formula, symmetry, system, method, remark, result
BaSr2NbSn2O9, P3m1, -, SCAN, "doubtful: a missing or small moment may come from starting with too little spin, or none", density of states within about 0.4 eV of the Fermi level 0.368 states/eV per atom
Pt4TeS3Se4, Cm, -, rVV10, -, density of states within about 0.4 eV of the Fermi level 0.268 states/eV per atom; shear modulus (Hill average) 31.01 GPa; Young's modulus (Hill average) 77.53 GPa; highest zone-centre vibration of the computed cell 298.7 cm⁻¹; energy of mixing from PtSSe and PtTeSe in the P2/m structure 11.70 meV/atom; Poisson's ratio (Hill average) 0.250
TaN, P63/mmc, -, DFT-LDA, -, density of states within about 0.4 eV of the Fermi level 0.184 states/eV per atom
Sr3Sc2O7, I4/mmm, on the lattice of Ba3Sc2O7, r2SCAN meta-GGA, -, density of states within about 0.4 eV of the Fermi level 0.977 states/eV per atom
Ti2TaMoNb2C6, C2, -, r2SCAN meta-GGA, -, density of states within about 0.4 eV of the Fermi level 0.326 states/eV per atom
Ti3TaC2, R-3m, -, AM05, -, density of states within about 0.4 eV of the Fermi level 0.652 states/eV per atom
Cu3CdZn2O6, P3m1, -, DFT-LDA, -, density of states within about 0.4 eV of the Fermi level 0.690 states/eV per atom; largest spin moment on one atom 0.004 μB
HfTaVC2, C2, -, DFT-LDA, -, density of states within about 0.4 eV of the Fermi level 0.370 states/eV per atom